First-principles data

Calculations on monoclinic Cu2 Ir1 O5 [C2/c, No. 15] with r²SCAN yield a D_calc of 8.02 g/cm^3, a formation energy with respect to competing phases of 70 meV/atom, an E_coh of 4.33 eV atom⁻¹ and a density of states at the Fermi level of 0.41 per eV per atom.

Calculations on tetragonal Ca1 Ga2 Ni2 Y1 [P4mm, No. 99] with GGA-PBEsol yield a D_calc of 5.69 g/cm^3, a formation energy with respect to competing phases of 60 meV/atom and a density of states at the Fermi level of 0.87 per eV per atom.

Calculations on cubic Pr1 Pt3 [Pm-3m, No. 221] with r²SCAN yield a D_calc of 16.30 g/cm^3 and a density of states at the Fermi level of 0.649 per eV per atom.

With r²SCAN, we obtain for monoclinic Hf2 N1 O5 Ta1 [P21/c, No. 14] a D_calc of 10.33 g/cm^3, a formation energy with respect to competing phases of 28 meV/atom and an E_coh of 7.64 eV atom⁻¹.

With r²SCAN, we obtain for TaNi13Pd2Al4 [C2/m] a D_calc of 9.01 g/cm^3, a formation energy with respect to competing phases of 33 meV/atom, an E_coh of 4.98 eV atom⁻¹ and a density of states at the Fermi level of 0.70 per eV per atom.

With r²SCAN, we obtain for tetragonal In2 Mg1 O4 [P4122, No. 91] a D_calc of 6.04 g/cm^3, a formation energy with respect to competing phases of 27 meV/atom and an E_coh of 4.69 eV atom⁻¹.

With r²SCAN, we obtain for orthorhombic N3 Nb4 O5 [Pmm2, No. 25] a D_calc of 5.26 g/cm^3, a formation energy with respect to competing phases of 83 meV/atom, an E_coh of 6.64 eV atom⁻¹ and a density of states at the Fermi level of 0.22 per eV per atom.

Calculations on hexagonal Ga1 Ir3 Mo3 [P63/m, No. 176] with r²SCAN+rVV10 yield a D_calc of 15.16 g/cm^3, a formation energy with respect to competing phases of 152 meV/atom, an E_coh of 6.47 eV atom⁻¹ and a density of states at the Fermi level of 0.47 per eV per atom.

Calculations on rhombohedral Ba3 In1 Nd1 O6 [R-3c, No. 167] with HSE yield a D_calc of 6.29 g/cm^3 and a formation energy with respect to competing phases of 131 meV/atom.

Calculations on Zr4TiC5 [R-3m] with r²SCAN yield a D_calc of 6.28 g/cm^3, a formation energy with respect to competing phases of 39 meV/atom, an E_coh of 7.51 eV atom⁻¹ and a density of states at the Fermi level of 0.13 per eV per atom.

Calculations on hexagonal Ge3 Rh5 [P63/mcm, No. 193] with r²SCAN yield a D_calc of 10.29 g/cm^3, a formation energy with respect to competing phases of 101 meV/atom, an E_coh of 5.25 eV atom⁻¹ and a density of states at the Fermi level of 0.69 per eV per atom. In the lab, Ge3 Rh5 (Pbam) shows a density of 11 g/cm³ (calculated from X-ray cell).

Calculations on tetragonal Ga1 Li1 Mg1 Te3 [I-42d, No. 122] with r²SCAN+rVV10 yield a D_calc of 4.35 g/cm^3, a formation energy with respect to competing phases of 12 meV/atom and an E_coh of 3.14 eV atom⁻¹.